Simulation summary

amorphous InGaZnO4, Ga atom (with a share of the trapped electrons; neighbours O at 1.91, 1.98 and 1.98 Å; nearest metal Ga at 2.54 Å; 1.79 Å from the defect) at an O vacancy holding one H (charge -1; as H on metal; the missing O was bonded to 1 In and 2 Ga; nearest metals Ga at 1.7 Å, Ga at 1.8 Å, In at 2.4 Å, Zn at 2.8 Å and Zn at 3.2 Å) / DFT-r2SCAN (remark: a learned potential made the glass; metals trap two of the electrons, and in HSE06 such forms are almost never as stable as charge +1) / sphere-projected s population difference for the same atom (defective minus defect-free): 0.14